Simulation summary

| crystal | case | theory | remark | quadrupole coupling C_Q of ¹¹⁵In [MHz] |
|---|---|---|---|---|
| InGaZnO4 (amorphous, low density, 5.24 g/cm³) | In atom (bonded to 5 O; 3.14 Å from the defect) at an O vacancy holding one H (charge -1; as H on metal; the missing O was bonded to 2 Ga and 1 Zn; nearest metals Ga at 1.4 Å, Ga at 1.4 Å, Zn at 1.9 Å, Ga at 3.8 Å and In at 3.8 Å) | LAK on r2SCAN geometries | such values missed their lab check, which had only other elements; a learned potential made the glass; metals trap two of the electrons, and in HSE06 such forms are almost never as stable as charge +1 | 167 |